First-principles data

When a Zn atom (bonded to 4 O at 1.92 to 2.08 Å) in amorphous form of InGaZnO$_4$ (pristine, quenched model 3) is calculated with LAK on r²SCAN geometries (remark: such values missed their lab check; a learned potential made the glass), the electric quadrupole interaction constant C_Q(⁶⁷Zn) is 25.1 MHz.